Formula  Space group  Method  Remark  E_mix (ref. Na₂PdH₄ and Ag₂PdH₄, both I4/mmm) [meV/atom]
tetragonal NaAgPdH₄  I4̄m2  SevenNet-0 (machine-learned potential)  doubtful: the cell and its end members may not have kept one structure  5.220